## Fm-3m Pt(111) on P42/mnm SnO2(101)
r²SCAN+rVV10 results
remark: this method failed a lab check: work of separation
work of separation (WoS): 2.29 J m-2